Formula  Case  Method  Remark  O 1s binding energy shift in the initial-state approximation, relative to the O mean in the pristine film [eV]  Initial-state contribution to the O 1s binding energy shift, referenced to the same atom with no defect present [eV]
amorphous form of InGaZnO₄  O atom (bonded to 2 In, 1 Ga and 1 Zn; 2.86 Å from the defect) at an O vacancy holding two H (charge 0; as two H on metals; the missing O was bonded to 3 In and 1 Ga; nearest metals Ga at 1.7 Å, In at 2.1 Å, In at 2.3 Å, In at 2.6 Å and Zn at 3.4 Å)  DFT (r2SCAN)  not checked against measurements; a learned potential made the glass; with the core hole its sign may differ  0.86  0.18
amorphous indium gallium zinc oxide with an atomic ratio of In:Ga:Zn = 2:1:1  O atom (bonded to 4 In; 3.06 Å from the defect) at an O vacancy (charge 0; the missing O was bonded to 3 In; nearest metals In at 1.7 Å, In at 1.9 Å, In at 2.3 Å, In at 3.1 Å and Ga at 3.3 Å)  DFT (r2SCAN)  not checked against measurements; a learned potential made the glass; with the core hole its sign may differ  -0.20  0.03
amorphous In-Ga-Zn oxide (In:Ga:Zn = 4:1:1)  O atom (bonded to 2 In and 2 Ga; to 1 In and 2 Ga without the defect; 2.67 Å from the defect) at an O vacancy holding two H (charge 0; as two H on metals; the missing O was bonded to 3 In and 1 Ga; nearest metals In at 2.2 Å, In at 2.2 Å, In at 2.2 Å, Ga at 2.3 Å and In at 3.1 Å)  DFT (r2SCAN)  not checked against measurements; a learned potential made the glass; with the core hole its sign may differ  0.20  -0.23
amorphous indium gallium zinc oxide with an atomic ratio of In:Ga:Zn = 10:1:1  O atom (bonded to 3 In and 1 Zn; to 3 In without the defect; 2.26 Å from the defect) at an O vacancy (charge +2; the missing O was bonded to 2 In and 1 Zn; nearest metals In at 2.1 Å, Zn at 2.2 Å, In at 2.6 Å, In at 3.3 Å and In at 3.4 Å)  DFT (r2SCAN)  not checked against measurements; a learned potential made the glass; without the cell's charged background, about 0.2 eV higher per unit of positive charge; with the core hole its sign may differ  0.14  0.57